YScO3 in Pnma, +3% biaxial strain in the (001) plane by DFT (PBE) -> cell length a 5.913 Å, lattice constant b 8.233 Å, c-axis length 5.327 Å, theoretical density 4.658 g/cc, nearest-neighbor distance averaged over all atoms 2.146 Å, shortest center-to-vertex distance in the O coordination polyhedron 2.099 Å [experiment: unstrained YScO3 (perovskite, Pnma): density 4.931 g/cm³ (from unit-cell volume)]